Computed values

[G0W0@ωB97X-D3(BJ)//ωB97X-D3(BJ)] gaseous S(NHMe)(NEtMe), name: (ethylmethylamido)(methylamido)sulfur (remark: not checked against measurements): binding energy of occupied level 14 (counted from the highest, with levels of like energy grouped) = 20.7 eV, binding energy of occupied level 15 (counted from the highest, with levels of like energy grouped) = 22.1 eV, binding energy of occupied level 16 (counted from the highest, with levels of like energy grouped) = 22.9 eV, binding energy of occupied level 17 (counted from the highest, with levels of like energy grouped) = 24.2 eV, binding energy of occupied level 18 (counted from the highest, with levels of like energy grouped) = 27.7 eV, binding energy of occupied level 19 (counted from the highest, with levels of like energy grouped) = 28.9 eV
[G0W0@ωB97X-D3(BJ)//ωB97X-D3(BJ)] gaseous GeCl4(NMe3), name: tetrachloro(trimethylamine)germanium (remark: not checked against measurements): binding energy of occupied level 14 (counted from the highest, with levels of like energy grouped) = 21.0 eV, binding energy of occupied level 15 (counted from the highest, with levels of like energy grouped) = 23.8 eV, binding energy of occupied level 16 (counted from the highest, with levels of like energy grouped) = 24.0 eV, binding energy of occupied level 17 (counted from the highest, with levels of like energy grouped) = 25.0 eV, binding energy of occupied level 18 (counted from the highest, with levels of like energy grouped) = 25.9 eV, binding energy of occupied level 19 (counted from the highest, with levels of like energy grouped) = 29.9 eV